We ran HSE06 band edges on the r2SCAN+rVV10 line-up on a shorted FeCAP made of (001)-oriented Pca21 Hf$_{0.5}$Zr$_{0.5}$O$_{2}$ and (111)-oriented, nitrogen-terminated TiN electrodes (8 cation planes thick, ordered alloy, rock-salt TiN strained to fit the film, abrupt single-domain model, polarization counted from cubic fluorite, with 1/2 O added and 1/2 H added for each outermost cation at its top interface, polarized away from the top interface) (remark: this method missed its lab check; an electrode reconstructed) and found that its electron injection barrier at the electrode from which the polarization points away is 3.73 eV, its n-type Schottky barrier with polarisation pointing towards the interface is 4.81 eV, its hole SBH at the interface on the tail side of the polarization vector is 2.09 eV and its depth of the valence-band maximum below the electrode Fermi level (P toward the interface) is 1.01 eV. When a short-circuited W(110)/HfO$_{2}$(001)/W(110) capacitor with a polar Pca2_1 film (8 cation planes thick, bcc W strained to fit the film, abrupt single-domain model, polarization counted from cubic fluorite, with 1/2 H added for each outermost cation at its top interface, polarized away from the top interface) is calculated with TASK on r2SCAN+rVV10 geometries (remark: the same calculation in HSE06 missed its lab check), the electron injection barrier at the electrode from which the polarization points away is 2.52 eV, the n-type Schottky barrier with polarisation pointing towards the interface is 2.85 eV, the hole SBH at the interface on the tail side of the polarization vector is 3.33 eV and the depth of the valence-band maximum below the electrode Fermi level (P toward the interface) is 3.00 eV. We ran RPBE on r2SCAN+rVV10 geometries on a shorted capacitor of polar (Pca21) Hf0.5Zr0.5O2 (001) between Ta-ended TaN(111) electrodes (8 cation planes thick, ordered alloy, rock-salt TaN strained to fit the film, abrupt single-domain model, polarization counted from cubic fluorite, with 1 O removed for each outermost cation at its top interface, polarized toward the top interface) (remark: the same calculation in HSE06 missed its lab check; an electrode reconstructed) and found that its electron injection barrier at the electrode from which the polarization points away is 0.81 eV, its n-type Schottky barrier with polarisation pointing towards the interface is 0.44 eV, its hole SBH at the interface on the tail side of the polarization vector is 3.33 eV and its depth of the valence-band maximum below the electrode Fermi level (P toward the interface) is 3.69 eV. When a short-circuited Mo(110)/Hf$_{0.5}$Zr$_{0.5}$O$_{2}$(001)/Mo(110) capacitor with a polar Pca2_1 film (8 cation planes thick, ordered alloy, at +2% biaxial strain, bcc Mo strained to fit the film, abrupt single-domain model, polarization counted from cubic fluorite) is calculated with r2SCAN+rVV10 (remark: the same calculation in HSE06 missed its lab check), the n-type Schottky barrier with polarisation pointing towards the interface is 1.58 eV.